HSE06 hybrid DFT run on ScRhPtAu (Pmmm) finished: lowest q = 0 optical phonon frequency ν_opt (minus sign if imaginary) = 93.40 1/cm